Task: estimate the r²SCAN result for orthorhombic K3NbAs2 (space group Ibam, orthorhombic).
Answer: density 3.14 g/cm³, energy above competing phases 105 meV/atom and cohesive energy 2.99 eV/atom